Calculations on ZrScAg5Hg (space group Amm2) with MACE-MPA-0 (machine-learned potential) yield a bulk modulus B<sub>0</sub> of 78 GPa. With DFT (PBEsol), we obtain for HfNb<sub>5</sub>N<sub>6</sub> (hafnium niobium nitride) (space group P-6m2, no. 187) a bulk modulus B<sub>0</sub> of 331 GPa. Calculations on Cu (space group Fm-3m) with EAM (force field) yield a bulk modulus B<sub>0</sub> of 139 GPa. When it is measured, the bulk modulus is 137 GPa (fcc). Calculations on Rb<sub>2</sub>FCl (space group P4/mbm, no. 127) with SevenNet-0 (machine-learned potential) yield a bulk modulus B<sub>0</sub> of 15 GPa. Calculations on Hg4TeS3 (space group P-43m) with r2SCAN meta-GGA yield a bulk modulus B<sub>0</sub> of 53 GPa. With PET-MAD-S 1.6 (machine-learned potential), we obtain for AuCuSn8 (space group C222) a bulk modulus B<sub>0</sub> of 54 GPa. Calculations on Na4Ni2AlGaF14 (space group C2/m) with PET-OMat-S+D3(BJ) (machine-learned potential) (remark: not the ground state) yield a bulk modulus B<sub>0</sub> of 68 GPa. Calculations on TaNbC<sub>2</sub> (tantalum niobium carbide) (space group P4/mmm, no. 123) with PET-OMAD-S (machine-learned potential) yield a bulk modulus B<sub>0</sub> of 290 GPa.